Computed values

BiSbSe2Te [#160] by r²SCAN+D3(BJ) -> CBM effective mass 0.15 m0
Ge2AsP [Cm] by DFT (LDA) (remark: doubtful: the gap is so narrow that the bands may be inverted) -> CBM effective mass 0.11 m0